AgPd2Ti (space group Pmmn) / EAM (force field) / lowest optical phonon at the zone centre (negative if imaginary) 72.80 cm⁻¹
MoWC (space group P21212) / GGA-PBEsol / lowest optical phonon at the zone centre (negative if imaginary) 116.4 cm⁻¹
Al5P3As2 (space group R3m) / GGA-PBEsol / lowest optical phonon at the zone centre (negative if imaginary) 54.64 cm⁻¹
Al2PtCo (space group P21) / MACE-MPA-0 (machine-learned potential) / lowest optical phonon at the zone centre (negative if imaginary) 97.25 cm⁻¹
AlGa2In2P5 (space group R3m) / GGA-PBE / lowest optical phonon at the zone centre (negative if imaginary) 44.67 cm⁻¹
InScO3 (space group R3c) / GGA-PBEsol / lowest optical phonon at the zone centre (negative if imaginary) 139.4 cm⁻¹ / mean electronic relative permittivity 4.781 / long-wavelength refractive index (mean over directions) 2.187 / birefringence (extraordinary less ordinary index) -0.069
In4Se3S (space group Cm) / PET-OMAD-S+D3(BJ) (machine-learned potential) / lowest optical phonon at the zone centre (negative if imaginary) 39.55 cm⁻¹
SnSi5 (space group P3m1) / GGA-PBE / lowest optical phonon at the zone centre (negative if imaginary) 66.74 cm⁻¹
graphite (carbon) (space group P63/mmc), sheet, 3-layer stack / r²SCAN+rVV10 / lowest optical phonon at the zone centre (negative if imaginary) 23.12 cm⁻¹
Ti2SiGe (space group P-6m2) / PET-OMat-S (machine-learned potential) / lowest optical phonon at the zone centre (negative if imaginary) 178.1 cm⁻¹
Pd2Co2Fe (space group C2/m) / PET-OMat-S (machine-learned potential) / lowest optical phonon at the zone centre (negative if imaginary) 111.5 cm⁻¹
InGaSb2 (space group Cm) / PET-OMat-S (machine-learned potential) / lowest optical phonon at the zone centre (negative if imaginary) 36.63 cm⁻¹